LAK on r²SCAN geometries run on amorphous InGaZnO4, Zn atom (bonded to 4 O; 2.62 Å from the defect) at an O vacancy holding one H (charge +1; as H on metal; the missing O was bonded to 1 Ga and 3 Zn; nearest metals Zn at 1.8 Å, Zn at 1.9 Å, Zn at 2.6 Å, Ga at 3.0 Å and In at 3.4 Å) (remark: such values missed their lab check; a learned potential made the glass) finished: C_Q (e²qQ/h) of ⁶⁷Zn = -23.0 MHz